Calculated properties

non-crystalline InGaZnO<sub>4</sub>, Ga atom (bonded to 4 O; 3.41 Å from the defect) at interstitial H (charge -1; as H on metal; nearest metals In at 1.9 Å, In at 2.0 Å, Ga at 3.2 Å, Ga at 3.3 Å and Ga at 3.4 Å) by DFT (r2SCAN) (remark: not checked against measurements; a learned potential made the glass; usually not the lowest form at this charge; includes a lasting rearrangement of the glass; without the cell's charged background, about 0.2 eV higher per unit of positive charge; with the core hole its sign may differ) -> initial-state Ga 1s core-level shift (CLS) from the mean Ga binding energy in the defect-free film 0.00 eV, initial-state ΔBE(Ga 1s) vs. the same atom without the defect -0.05 eV